* Mg2ScTa3N6 (space group C2/m): r2SCAN mean Bader basin volume V_Bader of Mg 4.5 Å3, mean Bader basin volume V_Bader of Sc 8.6 Å3, mean Bader basin volume V_Bader of Ta 10.6 Å3, mean Bader basin volume V_Bader of N 12.8 Å3
* Pd3AgBi (space group P21/m): r2SCAN mean Bader basin volume V_Bader of Pd 16.9 Å3, mean Bader basin volume V_Bader of Ag 16.2 Å3, mean Bader basin volume V_Bader of Bi 19.5 Å3
* CaYAgIn (space group F-43m): r2SCAN mean Bader basin volume V_Bader of Ca 14.5 Å3, mean Bader basin volume V_Bader of Y 18.7 Å3, mean Bader basin volume V_Bader of Ag 32.0 Å3, mean Bader basin volume V_Bader of In 38.1 Å3
* Ca2MgPt2Al3 (space group Cm): r2SCAN mean Bader basin volume V_Bader of Ca 14.4 Å3, mean Bader basin volume V_Bader of Mg 8.8 Å3, mean Bader basin volume V_Bader of Pt 40.3 Å3, mean Bader basin volume V_Bader of Al 15.4 Å3
* TlMnF3 (space group Pm-3m): r²SCAN+U mean Bader basin volume V_Bader of Tl 25.8 Å3, mean Bader basin volume V_Bader of Mn 9.6 Å3, mean Bader basin volume V_Bader of F 13.6 Å3
* YPt3Si (space group I4mm): r2SCAN mean Bader basin volume V_Bader of Y 14.3 Å3, mean Bader basin volume V_Bader of Pt 21.7 Å3, mean Bader basin volume V_Bader of Si 8.5 Å3
* Sr2Au3AlSn4 (space group P-4m2): r2SCAN mean Bader basin volume V_Bader of Sr 20.1 Å3, mean Bader basin volume V_Bader of Au 28.8 Å3, mean Bader basin volume V_Bader of Al 14.7 Å3, mean Bader basin volume V_Bader of Sn 26.9 Å3
* RbZn(HSeO3)2Br (space group P2/c): r2SCAN mean Bader basin volume V_Bader of Rb 26.6 Å3, mean Bader basin volume V_Bader of Zn 10.5 Å3, mean Bader basin volume V_Bader of H 1.6 Å3, mean Bader basin volume V_Bader of Se 16.2 Å3, mean Bader basin volume V_Bader of Br 39.1 Å3, mean Bader basin volume V_Bader of O 16.2 Å3
* Pb3Ti2O7 (space group I4/mmm): r2SCAN mean Bader basin volume V_Bader of Pb 19.8 Å3, mean Bader basin volume V_Bader of Ti 6.7 Å3, mean Bader basin volume V_Bader of O 12.4 Å3
* Fr3RbTe2 (space group P-4m2): r²SCAN+rVV10 mean Bader basin volume V_Bader of Fr 48.5 Å3, mean Bader basin volume V_Bader of Rb 34.1 Å3, mean Bader basin volume V_Bader of Te 66.7 Å3
* hexagonal P4O10 (space group R3c): r²SCAN+rVV10 mean Bader basin volume V_Bader of P 3.1 Å3, mean Bader basin volume V_Bader of O 17.0 Å3
* Mo2Rh3Pt3 (space group Pm): r2SCAN mean Bader basin volume V_Bader of Mo 12.4 Å3, mean Bader basin volume V_Bader of Rh 14.3 Å3, mean Bader basin volume V_Bader of Pt 16.4 Å3
* PrMnSi2 (space group Cmcm): r2SCAN mean Bader basin volume V_Bader of Pr 20.3 Å3, mean Bader basin volume V_Bader of Mn 14.0 Å3, mean Bader basin volume V_Bader of Si 20.6 Å3
* Na3CoGa3O8 (space group R-3m): r²SCAN+U mean Bader basin volume V_Bader of Na 7.8 Å3, mean Bader basin volume V_Bader of Co 6.8 Å3, mean Bader basin volume V_Bader of Ga 7.1 Å3, mean Bader basin volume V_Bader of O 13.5 Å3
* Mg4IrPt3 (space group P4/mmm): r2SCAN mean Bader basin volume V_Bader of Mg 5.0 Å3, mean Bader basin volume V_Bader of Ir 25.4 Å3, mean Bader basin volume V_Bader of Pt 25.5 Å3
* C10H22Br2N4O2 (space group P-1): r²SCAN+rVV10 mean Bader basin volume V_Bader of C 7.3 Å3, mean Bader basin volume V_Bader of H 5.1 Å3, mean Bader basin volume V_Bader of O 16.9 Å3, mean Bader basin volume V_Bader of N 11.7 Å3, mean Bader basin volume V_Bader of Br 42.3 Å3
* La2Pd4BiAs3 (space group P-4m2): r2SCAN mean Bader basin volume V_Bader of La 22.4 Å3, mean Bader basin volume V_Bader of Pd 19.7 Å3, mean Bader basin volume V_Bader of Bi 24.1 Å3, mean Bader basin volume V_Bader of As 20.6 Å3
* KLiCdO2 (space group C2/m): r2SCAN mean Bader basin volume V_Bader of K 19.8 Å3, mean Bader basin volume V_Bader of Li 3.0 Å3, mean Bader basin volume V_Bader of Cd 19.4 Å3, mean Bader basin volume V_Bader of O 17.0 Å3
* La2AuSn (space group P21/m): r2SCAN mean Bader basin volume V_Bader of La 25.5 Å3, mean Bader basin volume V_Bader of Au 33.1 Å3, mean Bader basin volume V_Bader of Sn 37.6 Å3
* Y2BiGaS6 (space group P2_1/m): r²SCAN+rVV10 mean Bader basin volume V_Bader of Y 14.2 Å3, mean Bader basin volume V_Bader of Bi 23.0 Å3, mean Bader basin volume V_Bader of Ga 13.2 Å3, mean Bader basin volume V_Bader of S 30.7 Å3
* gallium antimonate (space group Cmmm): r2SCAN mean Bader basin volume V_Bader of Ga 7.0 Å3, mean Bader basin volume V_Bader of Sb 8.9 Å3, mean Bader basin volume V_Bader of O 12.2 Å3
* K3AlP2 (space group P-1): r²SCAN+rVV10 mean Bader basin volume V_Bader of K 23.4 Å3, mean Bader basin volume V_Bader of Al 8.5 Å3, mean Bader basin volume V_Bader of P 47.1 Å3
* Cs6YS4 (space group P63mc): r²SCAN+rVV10 mean Bader basin volume V_Bader of Cs 43.1 Å3, mean Bader basin volume V_Bader of Y 16.6 Å3, mean Bader basin volume V_Bader of S 41.3 Å3
* SrCuAs2 (space group P4/nmm): r2SCAN mean Bader basin volume V_Bader of Sr 18.9 Å3, mean Bader basin volume V_Bader of Cu 13.5 Å3, mean Bader basin volume V_Bader of As 27.1 Å3